DFT results

Compound	System	Method	Remark	Result
H diffusion into the stepped Rh(211) surface	most weakly bound H of a 9.9 atoms/nm² adlayer (7 per cell), others left on the surface, from its most stable site ≤2.15 Å deep to the most stable one 2.15–4.3 Å deep, no tunneling	rev-vdW-DF2 + harmonic transition-state theory	not checked against measurements	decimal logarithm of the rate constant k in reciprocal seconds at 200 °C 7.0; decimal logarithm of the rate constant k in reciprocal seconds at 300 °C 8.1; decimal logarithm of the rate constant k in reciprocal seconds at 400 °C 8.8
hydrogenated amorphous silicon carbonitride (SiCN:H) with 21% H (modelled as Si46N32C26H28)	reaction Si-H + H2 → Si-H + H2 of one molecule with one Si-H bond, at one 1.47 Å bond picked for a low transition state, with the attacked Si bonded to 1 H, 2 N and 1 C, and the leaving H to 1 Si	transition-state theory on r2SCAN+rVV10	not checked against measurements; the glass is a bond-switching model; this glass's gap and easiest reactions may be those of defects; the highest of 2 saddles; the H passes by way of another atom; no tunnelling or back reaction	log₁₀ k (k in s⁻¹, from the reactant complex, 400 °C) 3.1; common logarithm of the rate per bond in s⁻¹ at sorption equilibrium with 1 bar of gas at 400 °C -10.5; log₁₀ k (k in s⁻¹, from the reactant complex, 900 °C) 7.1; common logarithm of the rate per bond in s⁻¹ at sorption equilibrium with 1 bar of gas at 900 °C -3.3
B diffusion into the Si-terminated C49-TiSi2(021) surface	axes a < c < b, 1.2 B atoms/nm², from its most stable site on the surface to that up to 2.37 Å deep	BEEF-vdW + harmonic transition-state theory on rescaled rev-vdW-DF2 geometries and vibrations	not checked against measurements; the real surface would probably be partly covered by its own adatoms; the saddle leads to a state with a displaced host atom	decimal logarithm of the rate constant k in reciprocal seconds at 200 °C -2.3; decimal logarithm of the rate constant k in reciprocal seconds at 300 °C 0.4; decimal logarithm of the rate constant k in reciprocal seconds at 400 °C 2.3
F diffusion toward the bulk at the Si-terminated PtSi(011) surface	axes b < a < c, the most weakly bound atom of an adsorbed layer of 5.1 F atoms/nm² (4 per cell), with the others left on the surface, from its most stable site on the surface to that up to 2.37 Å deep	RPBE + harmonic transition-state theory on rescaled rev-vdW-DF2 geometries and vibrations	not checked against measurements; the saddle leads to a state with a displaced host atom	decimal logarithm of the rate constant k in reciprocal seconds at 200 °C -37.4; decimal logarithm of the rate constant k in reciprocal seconds at 300 °C -28.8; decimal logarithm of the rate constant k in reciprocal seconds at 400 °C -22.7